According to DFT-LDA, L12 TaRh3 (remark: without LO-TO splitting) has a top optical phonon of 231 cm⁻¹. At the DFT-LDA level, Pb3Hg2SSe4 in R3m (remark: doubtful: the gap is so narrow that the bands may be crossed or inverted) shows a computed band gap of 0.1 eV. According to r²SCAN, Ba3MgO4 in R-3c has an energy of formation of -2.7 eV per atom. According to GGA-PBEsol, LaScPtSi2 (lanthanum scandium platinum silicide) in I-4m2 has a bulk modulus of 118 GPa.